Task: estimate the SevenNet-0 (machine-learned potential) result for Hf2Nb2CrN5 in R3m (-4.5% biaxial strain in the (0001) plane, other dimensions held).
Answer: strain energy 78.82 meV atom⁻¹ and ⟨σ∥⟩ (tension positive) -27.14 GPa

Q: What does r2SCAN+D3(BJ) give for GaAlNP in Pmm2 (-1% biaxial strain in the (001) plane)?
A: The theoretical Eg is 0.00 eV.

Q: What does rSCAN give for HInO2 in Pa-3 (started as P213) (remark: doubtful: it includes the strain energy of another functional's geometry)?
A: The structural energy difference relative to the Pmn21 form is 32.65 meV atom⁻¹.

Task: estimate the MACE-MPA-0 (machine-learned potential) result for Zr3CN2 in C2/m (+3.6% shear strain between [001] and [010]).
Answer: strain energy 8.056 meV atom⁻¹ and shear stress 5.704 GPa